Calculated properties

Formula & Symmetry & Case & Theory & Remark & Defect formation energy [eV] \\
\hline
Ti$_{2}$Ru$_{3}$Ga & P4/mmm & neutral vacant Ru site (next to 8 Ti), 24 atoms per supercell, pure elements as reference & GGA-PBEsol & - & 3.06 \\
MgV$_{2}$Cl$_{6}$ & C2/m & neutral vacant Cl site (next to 2 Mg and 1 V), 27 atoms per supercell, pure elements as reference & MACE-MPA-0+D3(BJ) (machine-learned potential) & not the ground state & 4.07 \\
Sc$_{5}$TeSe$_{5}$ & P$\bar{1}$ & neutral Sc-on-Se antisite (site 1 of 3), 33 atoms per supercell, pure elements as reference & AM05 & doubtful: it includes the strain energy of another functional's geometry & 3.05 \\
InGaTe$_{3}$ & P1 & neutral vacant In site, 30 atoms per supercell, pure elements as reference & mBEEF & doubtful: it includes the strain energy of another functional's geometry & 1.78 \\
NbW$_{3}$S$_{7}$Se & P3m1 & neutral S self-interstitial, 36 atoms per supercell, pure elements as reference & vdW-DF-cx & doubtful: it includes the strain energy of another functional's geometry & 1.67 \\
CeMnSi & P4/nmm & neutral Mn vacancy, 24-atom cell, from the pure elements & HSE06 & doubtful: it includes the strain energy of another functional's geometry & -0.50 \\
Mg3Y3PdAuCu & P3 & neutral Y vacancy, 27-atom cell, from the pure elements & r²SCAN & - & 2.74 \\
Zr$_{4}$IrGa & I422 & neutral Zr-on-Ir antisite, 24 atoms per supercell, pure elements as reference & WC & doubtful: it includes the strain energy of another functional's geometry & 2.30 \\
OsO2Cl2 & - & neutral Os-on-Cl antisite in a sheet, 20-atom cell, from the pure elements & r²SCAN & doubtful & 4.14 \\
Cd6SSeTe4 & P3m1 & neutral selenium-on-tellurium antisite defect (site 1 of 4), relative to the pure elements, supercell of 36 atoms & r²SCAN & - & -0.41 \\
AlB$_{2}$P$_{2}$As & Cmc2$_{1}$ & neutral B-on-As antisite, 72 atoms per supercell, pure elements as reference & r²SCAN+D3(BJ) & doubtful: it includes the strain energy of another functional's geometry & 2.31 \\
Ca$_{2}$Ir$_{3}$Si & R$\bar{3}$m & neutral vacant Si site, 24 atoms per supercell, pure elements as reference & r²SCAN & - & 3.38 \\
CuGa$_{4}$AlTe$_{8}$ & P$\bar{4}$2m & neutral Te self-interstitial, 28 atoms per supercell, pure elements as reference & GGA-PBEsol & - & 2.11 \\
La$_{8}$SbP$_{3}$Te$_{4}$ & R$\bar{3}$m & neutral vacant P site, 32 atoms per supercell, pure elements as reference & r²SCAN+SOC & doubtful: it includes the strain energy of another functional's geometry & 4.59 \\
GaAl2P2Sb & Imm2 & neutral Al vacancy (next to 4 P), 30-atom cell, from the pure elements & r²SCAN+D3(BJ) & doubtful: it includes the strain energy of another functional's geometry & 4.66 \\
TaW$_{2}$S$_{4}$Se$_{2}$ & Cm & neutral vacant Se site (next to 1 Ta and 2 W), 27 atoms per supercell, pure elements as reference & MACE-MPA-0 (machine-learned potential) & doubtful: it includes the strain energy of another functional's geometry & 2.26 \\
Sr3TiFe2O9 & P-3m1 & neutral Sr vacancy (site 2 of 2), 45-atom cell, from the pure elements & r²SCAN & doubtful & 8.75 \\
K$_{2}$BaCuN$_{6}$O$_{12}$ & Fmmm & neutral vacant O site (site 3 of 3), 44 atoms per supercell, pure elements as reference & MACE-MPA-0 (machine-learned potential) & - & 2.24 \\
ZrSe2Br2 & C2/m & neutral Se interstitial, 30-atom cell, from the pure elements & r²SCAN+D3(BJ) & - & 1.06 \\
Ga$_{4}$NPAs$_{2}$ & P$\bar{4}$m2 & neutral N-on-P antisite, 32 atoms per supercell, pure elements as reference & PET-OMat-S (machine-learned potential) & - & 0.84 \\
B$_{2}$S$_{2}$O$_{9}$ & - & neutral vacant O site (site 5 of 5) in a sheet, 52 atoms per supercell, pure elements as reference & r²SCAN & doubtful: it includes the strain energy of another functional's geometry & 1.91 \\
SrIn$_{5}$ & P6/mmm & neutral Sr-on-In antisite (14-fold site), 36-atom cell, Sr-rich growth conditions & BEEF-vdW & doubtful: it includes the strain energy of another functional's geometry & -1.11 \\
Ca2PtAu & Fm-3m & neutral N interstitial, 32-atom cell, from the pure elements & HSE06 & doubtful: it includes the strain energy of another functional's geometry & 0.28 \\
YPd$_{6}$Cu$_{6}$ & C2/m & neutral vacant Cu site (site 1 of 2), 26 atoms per supercell, pure elements as reference & r²SCAN & - & 1.24 \\